Computed values

Task: estimate the WC result for triclinic Sn2HfSiO8 (P-1, #2) (remark: doubtful: it includes the strain energy of another functional's geometry).
Answer: mixing enthalpy with respect to R-3 Sn3SiO8 and R-3 Hf3SiO8 -6.064 meV/atom